Calculated properties

MACE-MPA-0 (machine-learned potential) predicts that NbSbO5 in Cc (-2.4% biaxial strain in the (001) plane) has a volume of 12.0 Å³ per atom.
PET-MAD-S 1.6 (machine-learned potential) predicts that PdAuSn8 in C222 (+0.8% uniaxial strain along [010]) has a volume of 24.9 Å³ per atom.